{"compound": "chlorine impurity at the CSL Σ3 (111)[1-10] symmetric tilt boundary in face-centred cubic copper", "system": "solute coverage of one atom per 0.66 nm²", "method": "r2SCAN", "remark": "only its sign was checked against measurements", "Rice-Wang change in cleavage work per impurity atom (negative when embrittling), impurity left in place on cleavage [eV]": -3.14, "solute-induced change in work of separation, without solute migration to a more stable surface site [J/m2]": -0.76}
{"compound": "substitutional carbon defect (C_Si) near the SiO2-on-SiC interface (4H polytype, (1-100) plane)", "system": "2.0 Å inside the 4H-SiC as measured from interface 1, site with 4 bonds to C", "method": "TASK", "remark": "one site in one model; includes a wider rearrangement of the stack; the same calculation in HSE06 missed its lab check", "effective electron correlation energy, U_eff, of the defect in charge state +1 [eV]": 2.24}
{"compound": "the aqueous reaction H2O2 + SiH2(OH)(SbH2) → H2O + SiH2(OH)(OSbH2)", "system": "undissociated molecules at 1 mol/L in pure water, no explicit solvent", "method": "ωB97M-V/SMD//B3LYP-D4", "remark": "checked against only a few measurements", "ΔG of reaction (25 °C) [kJ mol⁻¹]": -424.4, "electronic reaction energy ΔE [kJ mol⁻¹]": -439.3}
{"compound": "SiBrI* decomposition to SiI* + Br* on the Si termination of C49-TiSi2(021) in the a < c < b cell setting", "method": "RPBE//rev-vdW-DF2", "remark": "not checked against measurements", "reaction energy for separately adsorbed reactants and products [eV]": -0.93}